DFT results

AlC₃Ti₂W₂ [P6̄m2], N_C defect (next to 6 Ti), dopant: N, 16.7%
functional: HSEsol
density of states N(E) averaged over approximately E_F ± 0.4 eV: 0.408 states/eV per atom

Ca2Co2BC [Imma]
functional: PBEsol
density of states N(E) averaged over approximately E_F ± 0.4 eV: 0.496 states/eV per atom
alloy formation enthalpy from the P4/nmm parent compounds CaCoC and CaCoB: 3.483 meV per atom

CSi7 [C2/m]
functional: r2SCAN
density of states N(E) averaged over approximately E_F ± 0.4 eV: 0.390 states/eV per atom

Ag₇Cu₂In₃ [Pm], Sn_In defect (12-fold site), 1 of 9 replaced
functional: r2SCAN+SOC
density of states N(E) averaged over approximately E_F ± 0.4 eV: 0.285 states/eV per atom

GaNNb₃ [Cmcm]
functional: r2SCAN
density of states N(E) averaged over approximately E_F ± 0.4 eV: 0.445 states/eV per atom
arithmetic mean of the Voigt and Reuss shear moduli: 100.2 GPa
VRH-averaged elastic modulus E: 260.8 GPa
Hill-averaged Poisson ratio: 0.302
polycrystalline longitudinal sound velocity: 6.527 km s⁻¹
polycrystalline shear wave velocity: 3.475 km s⁻¹

Co₃TaTi₂ [P4/mmm], Nb_Ti defect, 1 of 8 replaced
functional: PBEsol
density of states N(E) averaged over approximately E_F ± 0.4 eV: 1.104 states/eV per atom

Ni₃Zn₄ [P6₃/m], V_Ni⁰ defect, 28-atom simulation cell
functional: BEEF-vdW
density of states N(E) averaged over approximately E_F ± 0.4 eV: 0.535 states/eV per atom

AuLa₅Pd₂ [I4/mcm]
functional: MS-B86bl
density of states N(E) averaged over approximately E_F ± 0.4 eV: 1.091 states/eV per atom

AuNi₃O [Pm3̄m], Fe_Au defect, 1 of 7 replaced
functional: PBEsol
density of states N(E) averaged over approximately E_F ± 0.4 eV: 1.088 states/eV per atom
electron spin polarization in an energy window around E_F: -24.62 %
total spin magnetic moment of the cell: 6.705 Bohr magnetons
max. atomic spin moment m_s: 3.222 Bohr magnetons

nickel aluminate (NiAl₂O₄) [I4₁/amd], Ti_Ni defect, 1 of 4 replaced
functional: PBEsol
density of states N(E) averaged over approximately E_F ± 0.4 eV: 0.425 states/eV per atom
max. atomic spin moment m_s: 1.263 Bohr magnetons

Fe3Al [Fm-3m], Ru substituting for Fe (next to 8 Fe), 1 in 24
functional: r2SCAN+rVV10
density of states N(E) averaged over approximately E_F ± 0.4 eV: 0.764 states/eV per atom
electron spin polarization in an energy window around E_F: -55.14 %
total spin magnetic moment of the cell: 58.98 Bohr magnetons
max. atomic spin moment m_s: 2.707 Bohr magnetons

CuO [P42/mmc]
functional: N12
density of states N(E) averaged over approximately E_F ± 0.4 eV: 0.580 states/eV per atom

CaPd₆Y [P6̄m2], Caᵢ⁰ defect, 24-atom simulation cell
functional: HSE06
density of states N(E) averaged over approximately E_F ± 0.4 eV: 0.244 states/eV per atom

CoNiSi4 [Pmmn]
functional: AM05
density of states N(E) averaged over approximately E_F ± 0.4 eV: 0.199 states/eV per atom

ordered Mg₀.₅Zn₀.₅La₂ [P4/mmm], Sn_Mg defect, 1 of 4 replaced
functional: PBEsol
density of states N(E) averaged over approximately E_F ± 0.4 eV: 1.218 states/eV per atom

MgY3Rh8 [Cm]
functional: HSEsol
density of states N(E) averaged over approximately E_F ± 0.4 eV: 0.546 states/eV per atom

AgRh₃Sb₄Sr₂ [P4̄m2]
functional: r2SCAN
density of states N(E) averaged over approximately E_F ± 0.4 eV: 0.529 states/eV per atom

GaMg₃Y₄ [P4/mmm], In_Mg defect (next to 6 Mg and 8 Y), 1 of 12 replaced
functional: optB88-vdW
density of states N(E) averaged over approximately E_F ± 0.4 eV: 0.866 states/eV per atom

Sr2Pt3AgAl4 [P-4m2]
functional: r2SCAN+SOC
density of states N(E) averaged over approximately E_F ± 0.4 eV: 0.499 states/eV per atom

Ca6NbO8 [I4/mmm], neutral C interstitial, 30-atom cell
functional: AM05
density of states N(E) averaged over approximately E_F ± 0.4 eV: 0.007 states/eV per atom

Cu₂O₃Sr [Cmmm], Lu_Sr defect, 1 of 6 replaced
functional: r2SCAN+D3(BJ)
density of states N(E) averaged over approximately E_F ± 0.4 eV: 0.311 states/eV per atom

Ag₃Cu₃Sn₂ [P4mm], Cd_Sn defect (next to 4 Ag and 8 Cu), 1 of 8 replaced
functional: vdW-DF2
density of states N(E) averaged over approximately E_F ± 0.4 eV: 0.275 states/eV per atom

LiUN2 [I41/amd], O substituting for N, 1 in 16
functional: r2SCAN
density of states N(E) averaged over approximately E_F ± 0.4 eV: 0.312 states/eV per atom
electron spin polarization in an energy window around E_F: 96.73 %
total spin magnetic moment of the cell: 9 Bohr magnetons
max. atomic spin moment m_s: 1.296 Bohr magnetons

L12 AlPt₃
functional: MS-PBEl
density of states N(E) averaged over approximately E_F ± 0.4 eV: 0.529 states/eV per atom

MoS₃TaTe [P2/m], W_Mo defect, 1 of 4 replaced
functional: r2SCAN+rVV10
density of states N(E) averaged over approximately E_F ± 0.4 eV: 0.445 states/eV per atom

AgCoHf₄ [P4/mmm], Au_Ag defect, 1 of 4 replaced
functional: r2SCAN
density of states N(E) averaged over approximately E_F ± 0.4 eV: 0.633 states/eV per atom
electron spin polarization in an energy window around E_F: -2.99 %
total spin magnetic moment of the cell: 4.105 Bohr magnetons
max. atomic spin moment m_s: 1.400 Bohr magnetons

Ba₄LaO₁₂Sn₃ [Im3̄m], Ge_Sn defect, 1 of 6 replaced
functional: r2SCAN+SOC
density of states N(E) averaged over approximately E_F ± 0.4 eV: 0.582 states/eV per atom

As₂MnSc₃Zr₃ [P31m], Na_Zr defect, 1 of 9 replaced
functional: r2SCAN+rVV10+SOC
density of states N(E) averaged over approximately E_F ± 0.4 eV: 0.881 states/eV per atom

C₆Si₅W [P2], N_C defect (next to 3 Si and 1 W), 1 of 12 replaced
functional: r2SCAN
density of states N(E) averaged over approximately E_F ± 0.4 eV: 0.395 states/eV per atom

F₃PdTl [Pm3̄m], Hg_Tl defect, 1 of 8 replaced
functional: vdW-DF3-opt2
density of states N(E) averaged over approximately E_F ± 0.4 eV: 0.316 states/eV per atom

NPdTi₂ [P6₃/mmc]
functional: r2SCAN
density of states N(E) averaged over approximately E_F ± 0.4 eV: 0.726 states/eV per atom

N₂Ti₄Zr [R3̄m], W_Ti defect (site 2 of 2), 1 of 16 replaced
functional: r2SCAN
density of states N(E) averaged over approximately E_F ± 0.4 eV: 0.840 states/eV per atom